compound & space group & system & functional & remark & surface energy [J/m2] \\
\hline
tetragonal intermetallic MgCo$_5$Ga$_4$(101) surface & P4/mmm, #123 & t$_{film}$ = 11.2 Å & GGA-PBEsol & - & 2.3 \\
CuGePS & R3m & (11-20) surface, 3.7 Å film & HSE & doubtful: it includes the strain energy of another functional's geometry & 0.5 \\
MnP-type NiSi & Pnma & (001) surface, 11.0 Å film & r²SCAN & - & 2.1 \\
tetragonal intermetallic NbRhAu(110) surface & I4mm, #107 & t$_{film}$ = 11.9 Å & HSE & doubtful: it includes the strain energy of another functional's geometry & 1.6 \\
monoclinic K$_2$Li$_2$HfSe$_4$ (potassium lithium hafnium selenide) & C2/m, #12 & (010) surface, t$_{film}$ = 8.0 Å & r²SCAN & - & 0.4 \\
monoclinic intermetallic Ca$_2$ZnGa$_6$(110) surface & C2/m, #12 & t$_{film}$ = 20.1 Å & WC & doubtful: it includes the strain energy of another functional's geometry & 1.0 \\
pilsenite (Bi4Te3) & R-3m & (11-20) surface, 9.0 Å film & r²SCAN & doubtful: it includes the strain energy of another functional's geometry & 0.4 \\
In2PAs & Pmc21 & (010) surface, 21.9 Å film & HSE & - & 0.5 \\
Sr2SnS3 & C2/c & (110) surface, 10.8 Å film & HISS & doubtful: it includes the strain energy of another functional's geometry & 0.6 \\
Ca2Ni3O8 & C2/m & (110) surface, 5.0 Å film & GGA-PBEsol & - & 1.1 \\
tetragonal BaCuSF(100) surface & P4/nmm, #129 & t$_{film}$ = 12.1 Å & r²SCAN & - & 0.5 \\
hexagonal intermetallic Mg$_5$Bi(10$\bar{1}$0) surface & P$\bar{6}$2m, #189 & t$_{film}$ = 4.8 Å & PET-OMat-S (machine-learned potential) & - & 0.6 \\
orthorhombic Ti$_3$MoCo$_2$Si$_3$ (titanium molybdenum cobalt silicide) & Amm2, #38 & (010) surface, t$_{film}$ = 21.5 Å & r2SCAN+rVV10 & - & 3.0 \\
orthorhombic intermetallic V$_5$Ir(100) surface & Cmmm, #65 & t$_{film}$ = 4.3 Å & r2SCAN+rVV10 & - & 3.2 \\
orthorhombic intermetallic CaPdCd(001) surface & Pnma, #62 & t$_{film}$ = 8.4 Å & r2SCAN+D3(BJ)-ATM & - & 1.1 \\
Ti3Ru2Pt & P4/mmm & (101) surface, 11.7 Å film & MACE-MPA-0 (machine-learned potential) & - & 2.3 \\
tetragonal intermetallic Np$_2$Ni$_2$In(100) surface & P4/mbm, #127 & t$_{film}$ = 7.0 Å & r²SCAN & not the ground state; doubtful: it includes the strain energy of another functional's geometry & 1.4 \\
V3W3Cr2 & Immm & (010) surface, 4.3 Å film & PET-OMat-S (machine-learned potential) & - & 2.9 \\
orthorhombic intermetallic MgMnZn$_6$(010) surface & Amm2, #38 & t$_{film}$ = 12.4 Å & HSE & doubtful: it includes the strain energy of another functional's geometry & 0.9 \\
tetragonal ScAgTe$_2$ (scandium silver telluride) & P$\bar{4}$2$_1$m, #113 & (001) surface, t$_{film}$ = 4.6 Å & mBEEF & doubtful: it includes the strain energy of another functional's geometry & 0.1 \\
trigonal intermetallic Y$_3$ZnGa$_2$(10$\bar{1}$0) surface & P$\bar{3}$m1, #164 & t$_{film}$ = 8.6 Å & r²SCAN & - & 1.2 \\
orthorhombic BaNiF$_4$ (barium nickel fluoride) & Cmc2$_1$, #36 & (010) surface, t$_{film}$ = 7.2 Å & r²SCAN & - & 0.4 \\
CoCu3Sn6 & P21/c & (001) surface, 9.1 Å film & r²SCAN & - & 0.8 \\
tetragonal intermetallic Pt$_3$In(100) surface & I4/mmm, #139 & t$_{film}$ = 4.1 Å & MS-B86bl & doubtful: it includes the strain energy of another functional's geometry & 1.6 \\
monoclinic intermetallic CuInGa$_3$(010) surface & P2$_1$/m, #11 & t$_{film}$ = 5.8 Å & HSEsol & doubtful: it includes the strain energy of another functional's geometry & 0.8 \\
Sr2CN2F2 & P-3m1 & (10-11) surface, 9.6 Å film & SCAN+rVV10 & doubtful: it includes the strain energy of another functional's geometry & 0.5 \\
rhombohedral ordered Mg$_{0.2}$Cd$_{0.8}$Te(11$\bar{2}$0) surface & R3m, #160 & t$_{film}$ = 6.9 Å & MACE-MPA-0+D3(BJ) (machine-learned potential) & - & 0.4 \\
CdHg4ZnS6 & Cm & (010) surface, 6.1 Å film & r2SCAN+SOC & doubtful: it includes the strain energy of another functional's geometry & 0.3 \\
hexagonal intermetallic Au$_3$Cu$_3$Ga(0001) surface & P6$_3$/m, #176 & t$_{film}$ = 4.5 Å & r²SCAN & - & 0.9 \\
Rb2CuTaS4 & Fddd & (100) surface, 5.5 Å film & GGA-PBEsol & - & 1.0 \\
InGeO3 & P-31m & (10-10) surface, 13.9 Å film & r²SCAN & - & 1.2 \\
monoclinic Fr$_2$Tl$_3$I$_5$ (francium thallium iodide) & C2/m, #12 & (010) surface, t$_{film}$ = 5.1 Å & PET-MAD-S 1.6 (machine-learned potential) & - & 0.1 \\